First-principles data

Bi₂Se₃ in P2₁/m, No. 11, -4.5% biaxial strain in the (100) plane / AM05 (remark: doubtful) / mean electronic dielectric constant ε_∞ 14.71 / orientationally averaged refractive index in the long-wavelength limit 3.835 [measured: unstrained Bi2Se3 (R-3m): electronic permittivity = 29 (in the basal plane, 298 K, free-carrier (Drude) part separated, infrared reflectance oscillator fit)]
Ta₂Zr₂VN₅ in P6̄m2, No. 187, on the lattice of Ta2Nb2VN5 / r²SCAN / electrical resistivity at 300 K 37 μΩ·cm